DFT results

Calculations on trigonal Fe2Ni7 [P-31m, #162] with EAM (force field) yield a bulk modulus B of 217 GPa.
With MN12-SX, we obtain for a neutral strontium-on-lead antisite defect (Sr_Pb) in monoclinic SrPb2O2Cl2 [C2/m, #12] (28-atom cell) a calculated largest spacing between adjacent energy levels near the Fermi level of 3.506 eV and a calculated electronic gap between occupied and empty levels of 3.506 eV.
With hybrid DFT (HSE06), we obtain for a neutral vacant gallium site (Va_Ga) (site 3 of 4) in monoclinic ordered In0.2Ga0.8As0.8Sb0.2 [Cm, #8] (30-atom cell) a calculated largest spacing between adjacent energy levels near the Fermi level of 0.673 eV and a calculated electronic gap between occupied and empty levels of 0.000 eV.
With DFT-PBEsol, we obtain for rhombohedral Ti4V9 [R-3m, #166] a D(E) averaged from about 0.4 eV below to about 0.4 eV above EF of 1.592 states/eV per atom.